crystal & symmetry & case & functional & remark & result \\
\hline
Hf3Ga2 & P4/mbm & - & MS-B86bl & - & computed band gap 0.00 eV \\
Cd3Ni4Fe & P4/mmm, no. 123 & - & r²SCAN-L & - & magnetic moment 0.50 μB per atom \\
CdZn3S2Se2 & Pmm2 & - & HLE17 & - & electron effective mass 0.19 electron masses \\
VTe2 & P-3m1, no. 164 & - & AM05+SOC & - & magnetic moment 0.35 μB per atom \\
TiSnO3 & I4/m, no. 87 & in the unit cell of PbTiO3 & HSEsol & - & computed smallest direct gap 2.296 eV \\
Mn4WTa5 & P4/mmm, no. 123 & - & rMS-RPBEl & - & density of states within about 0.2 eV of the Fermi level 0.491 states/eV per atom \\
Al3Rh2Ru & P4/mmm, no. 123 & - & r²SCAN & - & density 8.129 g/cm³; mean distance to the nearest neighbour 2.560 Å; lattice constant a 2.980 Å; lattice constant c 8.921 Å; mean distance from the Al site to its first shell of neighbours 2.709 Å \\
Zn2Pd8Sb & C2/m, no. 12 & - & r²SCAN & - & formation energy -0.40 eV per atom \\
Mo3TiS2Te6 & P3m1, no. 156 & - & r²SCAN & - & density of states within about 0.4 eV of the Fermi level 0.263 states/eV per atom \\
C14 ZrMn2 & P63/mmc & spins ferromagnetic & rev-vdW-DF2 & - & volume 14.0 Å³ per atom \\
Cs2PdO2 & Immm & on the lattice of Rb2PdO2 & r²SCAN & - & hole mass (harmonic mean over directions) 1.294 m_e; shear modulus (Hill average) 40.80 GPa; Young's modulus (Hill average) 108.2 GPa; Poisson's ratio (Hill average) 0.326; longitudinal speed of sound in a polycrystal 4.596 km/s \\
Zn3CdO4 & P-4m2, no. 115 & biaxial ε∥ = -2.25%, (001) plane & PBE0 & - & onset of strong absorption (10 per μm) 2.672 eV; reflectance at 589 nm 12.81 %; refractive index at 589 nm 2.115; extinction coefficient at 589 nm 0.000; refractive index at 193 nm 1.846; extinction coefficient at 193 nm 0.392 \\
Mn2Ge & P63/mmc & spins ferromagnetic & HSE12s & - & density of states within about 0.4 eV of the Fermi level 0.396 states/eV per atom; spin polarisation near the Fermi level -46.14 %; largest spin moment on one atom 3.749 μB \\
Al4Ni5Ta & P4/mmm, no. 123 & - & PBEsol & - & density of states within about 0.2 eV of the Fermi level 0.554 states/eV per atom \\
Mn6N & P-31m, no. 162 & - & PBEsol & - & formation energy -0.21 eV per atom \\
Ge2SnSSe2 & C2, no. 5 & ordering with C2 symmetry, 50% of pairs unlike & LDA & doubtful: it relaxed to a cell whose proportions differ from the given one's by over 8% & energy relative to the Imm2 order -2.011 meV/atom \\